Computed values

MgCu2GeTe4 in I-42m, under biaxial strain of +1.5% in the (001) plane; DFT-HSE06; calculated band-gap energy 0.9 eV
BaMn2Sn2 in I4/mmm; PET-OMat-S (machine-learned potential) (remark: without LO-TO splitting); maximum zone-center phonon frequency (no LO-TO splitting) 195 1/cm
FeRu3 in C2/m; DFT-PBEsol (remark: not the ground state); magnetic moment per atom 0.3 μB per atom
Na2Li2BaP2 in R-3m; r²SCAN+D3(BJ)-ATM; lowest zone-center optical phonon frequency (negative if imaginary) 84.45 1/cm; average electronic part of the relative permittivity 6.694; n_∞ (orientational average) 2.587
Y2H2O2SeS in Pm; SevenNet-0 (machine-learned potential); bulk modulus B_0 53 GPa
AuInSn in F-43m; N12; lowest zone-center optical phonon frequency (negative if imaginary) 112.3 1/cm
Ru3Ga in Fm-3m, cell parameters taken from Fe3Ga; DFT-HSE06; lowest zone-center optical phonon frequency (negative if imaginary) 222.6 1/cm
Nb5Mo3 in P4/mmm, external pressure of 1.5 GPa; DFT-HSE06; calculated band-gap energy 0.0 eV
TaVPd2Si4 in P4/mmm; PET-MAD-S 1.6 (machine-learned potential); bulk modulus B_0 168 GPa
Al3P2As in C222, external pressure of 4.5 GPa; DFT-r2SCAN; calculated direct band gap 1.746 eV
BaBeGeO4 in Cm; DFT-HSE06; volume per atom 14 Å³/atom
Ir6Zn3ZrAl2 in Immm; r²SCAN+SOC; density of electronic states g(E) within roughly 0.4 eV on either side of the Fermi level 0.231 states/eV per atom; excess enthalpy over a mechanical mixture of Fm-3m Ir2ZnAl and Fm-3m Ir2ZnZr -2.605 meV/atom
Sc4SnO8 in C2/m; DD-r²SCANH; calculated direct band gap 6.954 eV
K3CuAg2C6 in C2/m; DFT-r2SCAN; hole conductivity effective mass (directional harmonic mean) 1.204 m_0; highest phonon frequency at q = 0 for the cell used in the calculation 2010 1/cm; excess enthalpy over a mechanical mixture of P4/mmm KCuC2 and P4/mmm KAgC2 1.108 meV/atom
Y3SeP2 in Immm; PET-OMat-S (machine-learned potential); lowest zone-center optical phonon frequency (negative if imaginary) 103.5 1/cm
MgAl2Te4 in P-42m; rSCAN (remark: doubtful: it includes the strain energy of another functional's geometry); enthalpy of formation -0.7 eV per atom
CrB-type strontium monosilicide; MACE-MPA-0 (machine-learned potential); lowest zone-center optical phonon frequency (negative if imaginary) 97.33 1/cm
CdZnS2 in Pmn21; r²SCAN+D3(BJ); static dielectric constant κ 9
Nb3Ta4Mo in P4/mmm; DFT-PBEsol; volume per atom 17 Å³/atom
Mg6AlGa in P4/mmm, cell parameters taken from Mg6AlSn; HSE12; density of electronic states g(E) within roughly 0.2 eV on either side of the Fermi level 0.338 states/eV per atom
2H-molybdenum ditelluride in P63/mmc, +1% [11-20] uniaxial strain; DFT-HSE06; calculated band-gap energy 1.2 eV; vs observed: unstrained MoTe2 (P63/mmc): band gap = 1.0 eV (single crystal, resistivity versus temperature)
HgPbSn2S3Se in Pm; DFT (LDA) (remark: without LO-TO splitting); maximum zone-center phonon frequency (no LO-TO splitting) 238 1/cm
MgHgS2 in R-3m, under biaxial strain of -0.5% in the (0001) plane; PET-OMAD-S+D3(BJ) (machine-learned potential); volume per atom 22 Å³/atom
GaAl3N4 in Amm2, -1.5% biaxial strain in the (001) plane; DFT-PBEsol; strain-induced change in total energy 4.300 meV/atom; half-trace of the in-plane stress tensor (compression negative) -4.294 GPa